Calculations on Ru6GeSi (#166) with PET-OMat-S (machine-learned potential) yield a volume per atom of 14.0 Å3/atom.

Calculations on InGaAl2O6 (R3) (+2.4% uniaxial strain along [0001]) with HSE06@PBE yield a theoretical electronic band gap of 4.68 eV.